* GaSb, Sb antisite on the Ga site (SbGa), charge 0, atom: Ga with 4 Sb at 2.65 Å, 4.4 Å from the defect: PBEsol ΔSCF on r²SCAN geometries (remark: such values missed their lab check, which had only other elements; one k-point can split like atoms by about 0.3 eV) Ga 2p core-level binding energy shift from the defect-free crystal 0.08 eV
* amorphous InGaZnO_x (In/Ga/Zn molar ratio 4/1/1), random atom, defectless: r²SCAN ΔSCF (remark: not checked against measurements; a learned potential made the glass) average Ga 2p chemical shift from the mean gallium binding energy in the defect-free film (14 sites) 0.01 eV, Ga 2p chemical shift with respect to the average Ga 2p binding energy in the defect-free film, lowest of 14 sites -0.36 eV, Ga 2p core-level shift (CLS) from the mean Ga 2p BE of the defect-free film, maximum across 14 sites 0.34 eV, 1-standard-deviation spread of the Ga 2p XPS chemical shift over 14 sites 0.19 eV, ΔEB(Ga 2p) relative to the Ga average in the defect-free film (mean of the 8 sites coordinated to 4 O) 0.03 eV, ΔEB(Ga 2p) relative to the Ga average in the defect-free film (mean of the 5 sites coordinated to 5 O) -0.01 eV
* amorphous InGaZnO_x (In/Ga/Zn molar ratio 1/4/1), Ga atom (with a share of the trapped electrons; neighbours O at 1.93, 1.94 and 1.94 Å; nearest metal Ga at 2.42 Å; 5.1 Å from the defect) at an O vacancy holding one H (charge -1; as H on metal; the missing O was bonded to 2 Ga; nearest metals Ga at 1.9 Å, Ga at 2.3 Å, Zn at 2.6 Å, Ga at 2.9 Å and Zn at 3.0 Å): HSE06 ΔSCF on r²SCAN geometries (remark: not checked against measurements; a learned potential made the glass; metals trap two of the electrons, and in HSE06 such forms are almost never as stable as charge +1; without the cell's charged background, about 0.2 eV higher per unit of positive charge) Ga 2p core-level binding energy shift relative to the Ga average in the defect-free film -0.26 eV
* amorphous Ga-Zn mixed oxide with a molar Ga-to-Zn ratio of 1:1, Ga atom (with a share of the trapped electrons; neighbours O at 1.87, 1.93 and 2.02 Å; nearest metal Zn at 2.50 Å; 1.72 Å from the defect) at an O vacancy holding one H (charge -1; as H on metal; the missing O was bonded to 2 Ga and 1 Zn; nearest metals Zn at 1.7 Å, Ga at 1.7 Å, Ga at 2.1 Å, Zn at 3.4 Å and Ga at 3.5 Å): r²SCAN ΔSCF (remark: not checked against measurements; a learned potential made the glass; metals trap two of the electrons; without the cell's charged background, about 0.2 eV higher per unit of positive charge) Ga 2p core-level binding energy shift relative to the Ga average in the defect-free film -0.87 eV
* amorphous SiO2 on amorphous InGaZnO4, Ga atom (bonded to 5 O at 1.87 to 2.04 Å; bonded to the added O; 3.0 Å into the amorphous InGaZnO4 from the interface) at interstitial O (charge -2; 1.8 Å into the amorphous InGaZnO4 from the interface) in a stack: PBEsol ΔSCF on HSE06 geometries (remark: atoms' shifts narrowly missed their lab check; one small model of the interface; includes a wider rearrangement of the stack) Ga 2p core-level shift relative to the same atom in the defect-free structure -0.88 eV, Ga 2p initial-state shift referenced to the same atom without the defect -0.96 eV, Ga 2p ΔBE, final-state part (with defect minus without, same atom) 0.08 eV
* amorphous In-Ga mixed oxide with a molar In-to-Ga ratio of 1:2, Ga atom (with a share of the trapped electrons; neighbours O at 1.92, 1.94 and 1.95 Å; nearest metal Ga at 2.68 Å; 1.64 Å from the defect) at an O vacancy (charge 0; the missing O was bonded to 3 Ga; nearest metals Ga at 1.5 Å, Ga at 1.6 Å, Ga at 2.6 Å, In at 3.1 Å and Ga at 3.4 Å): r²SCAN ΔSCF (remark: not checked against measurements; a learned potential made the glass) Ga 2p core-level binding energy shift relative to the Ga average in the defect-free film -0.67 eV
* amorphous InGaZnO_x (In/Ga/Zn molar ratio 2/1/1), Ga atom (with a share of the trapped electrons; neighbours O at 1.85, 1.90 and 1.94 Å; nearest metal In at 2.61 Å; 1.68 Å from the defect) at an O vacancy (charge 0; the missing O was bonded to 1 In and 2 Ga; nearest metals In at 1.6 Å, Ga at 1.7 Å, Ga at 2.2 Å, Zn at 3.4 Å and Zn at 3.5 Å): LAK ΔSCF on r²SCAN geometries (remark: not checked against measurements; a learned potential made the glass) Ga 2p core-level binding energy shift relative to the Ga average in the defect-free film -0.82 eV
* HfZrO4 (Pc, #7), C–Ga defect pair (CO–GaHf), polar orthorhombic phase, Hf and Zr in alternate (001) planes, charge -3, on the O site with 2 Hf at 2.12 to 2.24 Å and 2 Zr at 2.15 to 2.26 Å, atom: Ga with 1 C at 1.94 Å and 4 O at 1.94 to 2.44 Å, part of the defect: HSE06 ΔSCF on r²SCAN geometries (remark: such values missed their lab check, which had only other elements) Ga 2p core-level shift with respect to Ga_Hf in the -1 charge state -1.13 eV
* amorphous InGaZnO_x (In/Ga/Zn molar ratio 3/2/1), Ga atom (neighbours O at 1.82, 1.83 and 1.88 Å; H at 1.67 Å; nearest metal Ga at 2.78 Å; 1.67 Å from the defect) at an O vacancy holding one H (charge -1; as H on metal; the missing O was bonded to 2 In and 2 Ga; nearest metals Ga at 1.7 Å, Ga at 1.9 Å, In at 2.9 Å, In at 3.4 Å and In at 3.4 Å): LAK ΔSCF on r²SCAN geometries (remark: not checked against measurements; a learned potential made the glass; it may ionize in a larger cell; metals trap two of the electrons, and in HSE06 such forms are almost never as stable as charge +1; includes a lasting rearrangement of the glass; without the cell's charged background, about 0.2 eV higher per unit of positive charge) Ga 2p core-level binding energy shift relative to the Ga average in the defect-free film 0.61 eV
* Si3N4/GaN stack with interfaces on the polar GaN faces, Ga atom (bonded to 3 N at 1.94 to 1.97 Å; 1.9 Å from the defect's centre; 4.0 Å into the GaN from the interface at the N face (000-1) of GaN) at an N vacancy (charge +1; 3.3 Å into the GaN from the interface at the N face (000-1) of GaN) in a stack: r²SCAN ΔSCF on HSE06 geometries (remark: atoms' shifts narrowly missed their lab check; one small model of the interface) Ga 2p core-level shift relative to the same atom in the defect-free structure 0.32 eV
* amorphous HfO2 on amorphous InGa3Zn2O8, Ga atom (bonded to 3 O at 1.81 to 1.91 Å and 1 Ga at 2.44 Å; 2.2 Å from the defect's centre; 6.6 Å into the amorphous InGa3Zn2O8 from the other interface) at an O vacancy with added 2 H (charge +2; 5.9 Å into the amorphous InGa3Zn2O8 from the interface) in a stack: PBEsol ΔSCF on HSE06 geometries (remark: atoms' shifts narrowly missed their lab check; one small model of the interface; includes a wider rearrangement of the stack; atoms move off their sites; the passivant doesn't stay bonded at the defect) Ga 2p core-level shift relative to the same atom in the defect-free structure -0.21 eV, Ga 2p initial-state shift referenced to the same atom without the defect 0.33 eV, Ga 2p ΔBE, final-state part (with defect minus without, same atom) -0.54 eV
* beta-Ga2O3 (C2/m), C on O's site next to interstitial Li, charge +1, on the O site with 3 Ga at 1.84 to 1.94 Å, atom: Ga with 3 O at 1.82 to 1.93 Å, 1 C at 1.93 Å and 1 Li at 2.47 Å, 1.9 Å from the defect: r²SCAN ΔSCF (remark: such values missed their lab check, which had only other elements) Ga 2p core-level shift relative to the same site in the perfect crystal -0.02 eV, ΔEB(Ga 2p) relative to the perfect-crystal Ga site average 0.02 eV, initial-state contribution to the Ga 2p core-level shift relative to the same site in the perfect crystal 0.30 eV, screening contribution to the Ga 2p binding-energy shift with respect to the corresponding site in the pristine crystal -0.32 eV